Calculated properties

r2SCAN+D3(BJ) run on ZnSbS3 in C2/m, no. 12 finished: heat of formation = -0.4 eV per atom
vdW-DF3-opt2 run on Si5Sn in I-4m2 finished: K0 = 78 GPa